When Ag3VTe4 in P-43m is calculated with DFT (PBEsol), the elastic constant C44 is 6.69 GPa, the Poisson's ratio (Hill average) is 0.324, the longitudinal speed of sound in a polycrystal is 2.357 km/s, the transverse speed of sound in a polycrystal is 1.204 km/s and the elastic Debye temperature is 128.0 K.

We ran PET-MAD-S 1.6 (machine-learned potential) on CsAgI<sub>2</sub> in P4/nmm and found that its elastic constant C44 is 2.26 GPa and its Poisson's ratio (Hill average) is 0.340.

We ran SevenNet-0 (machine-learned potential) on Cd<sub>2</sub>HgSSe<sub>2</sub> in P3m1 and found that its elastic constant C44 is 11.23 GPa, its Poisson's ratio (Hill average) is 0.369, its longitudinal speed of sound in a polycrystal is 3.276 km/s, its transverse speed of sound in a polycrystal is 1.491 km/s and its elastic Debye temperature is 162.9 K.

When KCuC2 in P4/mmm is calculated with MACE-MPA-0 (machine-learned potential), the elastic constant C44 is 3.05 GPa and the Poisson's ratio (Hill average) is 0.306.

We ran r2SCAN meta-GGA on AlN and found that its elastic constant C44 is 124.4 GPa, its Poisson's ratio (Hill average) is 0.239, its longitudinal speed of sound in a polycrystal is 10.92 km/s, its transverse speed of sound in a polycrystal is 6.392 km/s and its elastic Debye temperature is 967.3 K. Experimentally, AlN (P63mc) has a C44 of 118 GPa, a Poisson's ratio of 0.237 (ceramic), a longitudinal speed of sound of 10400 m/s (single crystal, thickness extensional mode), a transverse speed of sound of 6333 m/s, or 6.333 km/s (wurtzite) and a Debye temperature of 1150 K (wurtzite).

We ran PET-OMat-S (machine-learned potential) on Mo<sub>2</sub>Cr<sub>3</sub>Fe in R-3m and found that its elastic constant C44 is 57.22 GPa, its Poisson's ratio (Hill average) is 0.357, its longitudinal speed of sound in a polycrystal is 5.993 km/s, its transverse speed of sound in a polycrystal is 2.823 km/s and its elastic Debye temperature is 404.0 K.

When MgHg<sub>3</sub>S<sub>4</sub> in P3m1 is calculated with DFT (PBEsol), the elastic constant C44 is 13.59 GPa, the Poisson's ratio (Hill average) is 0.377, the longitudinal speed of sound in a polycrystal is 3.562 km/s, the transverse speed of sound in a polycrystal is 1.584 km/s and the elastic Debye temperature is 182.5 K.

When CaMgSn in P4/nmm is calculated with PET-OMAD-S (machine-learned potential), the elastic constant C44 is 24.90 GPa, the Poisson's ratio (Hill average) is 0.233, the longitudinal speed of sound in a polycrystal is 4.402 km/s, the transverse speed of sound in a polycrystal is 2.598 km/s and the elastic Debye temperature is 286.8 K.

When ZrAgGa2 in P4/mmm is calculated with SevenNet-l3i5 (machine-learned potential), the elastic constant C44 is 25.75 GPa, the Poisson's ratio (Hill average) is 0.384, the longitudinal speed of sound in a polycrystal is 3.989 km/s, the transverse speed of sound in a polycrystal is 1.732 km/s and the elastic Debye temperature is 222.3 K.

We ran PET-OMAD-S (machine-learned potential) on Ca4PTe2Cl in I4/mmm and found that its elastic constant C44 is 17.83 GPa, its Poisson's ratio (Hill average) is 0.236, its longitudinal speed of sound in a polycrystal is 4.401 km/s, its transverse speed of sound in a polycrystal is 2.587 km/s and its elastic Debye temperature is 280.1 K.

We ran PET-OMat-S (machine-learned potential) on KSrSb in P4/nmm and found that its elastic constant C44 is 2.68 GPa, its Poisson's ratio (Hill average) is 0.335, its longitudinal speed of sound in a polycrystal is 2.729 km/s, its transverse speed of sound in a polycrystal is 1.359 km/s and its elastic Debye temperature is 128.1 K.

We ran PET-OMat-S (machine-learned potential) on LiYAl<sub>4</sub> in P-3m1 and found that its elastic constant C44 is 26.39 GPa, its Poisson's ratio (Hill average) is 0.257, its longitudinal speed of sound in a polycrystal is 6.241 km/s, its transverse speed of sound in a polycrystal is 3.570 km/s and its elastic Debye temperature is 439.1 K.

When MgZnSn in F-43m is calculated with DFT (PBEsol), the elastic constant C44 is 27.84 GPa, the Drude plasma energy (mean over directions) is 4.877 eV, the resistivity times mean free path, ρλ (mean over directions) is 19.94 10⁻¹⁶ Ω m², the Poisson's ratio (Hill average) is 0.302, the longitudinal speed of sound in a polycrystal is 4.057 km/s and the transverse speed of sound in a polycrystal is 2.161 km/s.

When B<sub>2</sub>Al<sub>4</sub>P<sub>5</sub>As in P3m1 is calculated with SevenNet-0 (machine-learned potential), the elastic constant C44 is 29.22 GPa, the Poisson's ratio (Hill average) is 0.332, the Vickers hardness (empirical estimate) is 5.163 GPa, the longitudinal speed of sound in a polycrystal is 7.011 km/s, the transverse speed of sound in a polycrystal is 3.514 km/s and the elastic Debye temperature is 448.1 K.

When MgZnSi2As4 in I-4 is calculated with PET-OMat-S (machine-learned potential), the elastic constant C44 is 47.20 GPa, the Poisson's ratio (Hill average) is 0.263, the longitudinal speed of sound in a polycrystal is 5.215 km/s, the transverse speed of sound in a polycrystal is 2.957 km/s and the elastic Debye temperature is 343.2 K.

We ran MACE-MPA-0 (machine-learned potential) on WNi<sub>2</sub>Au in P4/mmm and found that its elastic constant C44 is 83.79 GPa, its Poisson's ratio (Hill average) is 0.351, its longitudinal speed of sound in a polycrystal is 4.414 km/s, its transverse speed of sound in a polycrystal is 2.116 km/s and its elastic Debye temperature is 293.1 K.

When BaGaAlS<sub>4</sub> in P4/nbm is calculated with PET-OMat-S (machine-learned potential), the elastic constant C44 is 14.58 GPa, the Poisson's ratio (Hill average) is 0.269, the longitudinal speed of sound in a polycrystal is 4.049 km/s, the transverse speed of sound in a polycrystal is 2.276 km/s and the elastic Debye temperature is 252.1 K.

When KSrNb<sub>2</sub>O<sub>6</sub> in P4/mmm is calculated with SevenNet-0 (machine-learned potential), the elastic constant C44 is 65.91 GPa, the Poisson's ratio (Hill average) is 0.288, the longitudinal speed of sound in a polycrystal is 7.470 km/s, the transverse speed of sound in a polycrystal is 4.074 km/s and the elastic Debye temperature is 568.4 K.

We ran DFT (PBEsol) on B2 VRu and found that its elastic constant C44 is 110.6 GPa, its Poisson's ratio (Hill average) is 0.356, its longitudinal speed of sound in a polycrystal is 6.407 km/s, its transverse speed of sound in a polycrystal is 3.031 km/s and its elastic Debye temperature is 430.6 K.

When Sr<sub>3</sub>Mg<sub>2</sub>Cu<sub>2</sub>As<sub>4</sub> in P-3m1 is calculated with PET-OMat-S+D3(BJ) (machine-learned potential), the elastic constant C44 is 42.12 GPa, the Poisson's ratio (Hill average) is 0.204, the longitudinal speed of sound in a polycrystal is 4.810 km/s, the transverse speed of sound in a polycrystal is 2.932 km/s and the elastic Debye temperature is 340.0 K.

We ran DFT-LDA on Mg<sub>3</sub>HgSe<sub>4</sub> in P-43m and found that its elastic constant C44 is 22.48 GPa, its Poisson's ratio (Hill average) is 0.367, its longitudinal speed of sound in a polycrystal is 3.919 km/s, its transverse speed of sound in a polycrystal is 1.798 km/s and its elastic Debye temperature is 203.8 K.

When LaNi<sub>2</sub>Mg in R-3m is calculated with SevenNet-l3i5 (machine-learned potential), the elastic constant C44 is 24.59 GPa, the Poisson's ratio (Hill average) is 0.321, the longitudinal speed of sound in a polycrystal is 3.870 km/s, the transverse speed of sound in a polycrystal is 1.988 km/s and the elastic Debye temperature is 245.9 K.

We ran PET-OMat-S (machine-learned potential) on KYSSe in R3m and found that its elastic constant C44 is 23.56 GPa, its Poisson's ratio (Hill average) is 0.235, its longitudinal speed of sound in a polycrystal is 4.536 km/s, its transverse speed of sound in a polycrystal is 2.668 km/s and its elastic Debye temperature is 290.6 K.

We ran PET-OMat-S (machine-learned potential) on Sn13C in I-4m2 and found that its elastic constant C44 is 27.35 GPa, its Poisson's ratio (Hill average) is 0.288, its Vickers hardness (empirical estimate) is 2.936 GPa, its longitudinal speed of sound in a polycrystal is 3.434 km/s, its transverse speed of sound in a polycrystal is 1.873 km/s and its elastic Debye temperature is 193.3 K.

We ran PET-OMat-S (machine-learned potential) on Hf<sub>2</sub>GeSb<sub>3</sub> in P-4m2 and found that its elastic constant C44 is 47.33 GPa, its Poisson's ratio (Hill average) is 0.258, its longitudinal speed of sound in a polycrystal is 4.081 km/s, its transverse speed of sound in a polycrystal is 2.331 km/s and its elastic Debye temperature is 272.7 K.

When Ru<sub>3</sub>Ir<sub>2</sub>Ag in P3m1 is calculated with MACE-MPA-0 (machine-learned potential), the elastic constant C44 is 84.25 GPa, the Poisson's ratio (Hill average) is 0.290, the longitudinal speed of sound in a polycrystal is 5.361 km/s, the transverse speed of sound in a polycrystal is 2.916 km/s and the elastic Debye temperature is 396.2 K.

When Ga<sub>2</sub>GeSe in I-42d is calculated with HSE06 hybrid DFT, the elastic constant C44 is 43.89 GPa, the highest zone-centre vibration of the computed cell is 297.5 cm⁻¹, the Poisson's ratio (Hill average) is 0.248, the longitudinal speed of sound in a polycrystal is 4.574 km/s, the transverse speed of sound in a polycrystal is 2.649 km/s and the elastic Debye temperature is 303.3 K.

When CaAl<sub>2</sub>La in Fm-3m is calculated with BLYP, the elastic constant C44 is 36.81 GPa, the Poisson's ratio (Hill average) is 0.244, the longitudinal speed of sound in a polycrystal is 4.515 km/s, the transverse speed of sound in a polycrystal is 2.628 km/s and the elastic Debye temperature is 285.6 K.

When SrGaAlS4 in P4/nbm is calculated with PET-MAD-S 1.6 (machine-learned potential), the elastic constant C44 is 23.37 GPa, the highest zone-centre vibration of the computed cell is 471.8 cm⁻¹, the Poisson's ratio (Hill average) is 0.249, the longitudinal speed of sound in a polycrystal is 4.755 km/s, the transverse speed of sound in a polycrystal is 2.749 km/s and the elastic Debye temperature is 317.0 K.

When Sr<sub>3</sub>Ti<sub>2</sub>SnO<sub>9</sub> in P-3m1 is calculated with rigid-ion Morse (force field), the elastic constant C44 is 85.93 GPa, the Poisson's ratio (Hill average) is 0.260, the longitudinal speed of sound in a polycrystal is 7.250 km/s, the transverse speed of sound in a polycrystal is 4.132 km/s and the elastic Debye temperature is 588.9 K.

We ran MACE-MPA-0 (machine-learned potential) on WCu4 in I4/m (remark: doubtful: it relaxed to a cell whose proportions differ from the given one's by over 8%) and found that its elastic constant C44 is 91.00 GPa, its Poisson's ratio (Hill average) is 0.359, its longitudinal speed of sound in a polycrystal is 4.688 km/s, its transverse speed of sound in a polycrystal is 2.199 km/s and its elastic Debye temperature is 316.2 K.

When SrPt2B2C in I4/mmm is calculated with PET-OMat-S (machine-learned potential), the elastic constant C44 is 64.62 GPa, the Poisson's ratio (Hill average) is 0.312, the longitudinal speed of sound in a polycrystal is 5.175 km/s, the transverse speed of sound in a polycrystal is 2.703 km/s and the elastic Debye temperature is 377.4 K.